Simulation summary

- vanadium aluminium carbide MAX phase [No. 194], 12 GPa: PET-MAD-S 1.6 (machine-learned potential) atomic volume 11 Å³/atom